DFT results

r2SCAN run on YPt2Si in Cmcm finished: bulk modulus = 166 GPa
r2SCAN run on Gd6FeTe2 in P-62m finished: largest local moment = 7.47 μB, magnetization = 2.11 T, absolute spin polarisation at the Fermi level = 20 %, energetic preference for ferromagnetism over the lowest-lying alternative ordering = -96 meV per magnetic atom
r2SCAN+U+rVV10 run on VOCl2 in Imm2 finished: volume = 19 Å³/atom
r2SCAN+rVV10 run on Rb2HgBr4 in P21 finished: modulus of rigidity = 4 GPa, modulus of elasticity in tension = 12 GPa
PBEsol+DMFT at 600 K, paramagnetic run on NiFeO(AsO4) in C2/c, double counting: following, kelvin: 600 finished: Eg (DMFT, paramagnetic) = 3.2 eV, maximum single-axis long-lived local moment of the paramagnetic phase from DMFT = 4.7 μB, max. local √⟨m_z²⟩ (DMFT) = 4.75 μB
r2SCAN run on strontium tetraborate in C2 finished: ρ = 3.98 g/cm³, energy relative to competing phases = 9 meV atom⁻¹, E_coh = 6.68 eV per atom; vs expt.: SrB4O7 (Pmn21): density 4 g/cm³
PBE run on ScZnAl in R-3m finished: total magnetic moment per atom = 0.0 Bohr magnetons per atom
r2SCAN+U fit to orders, mean field run on Ni2BrCl3 in R-3m, transition: Curie finished: mean-field estimate of the Curie point from Jij fitted to spin-configuration energies = 59 K